Crystal  Space group  Method  Density [g/cm³]  Energy above competing phases [meV/atom]
CuMoO2  R-3m  r2SCANh  7.47  264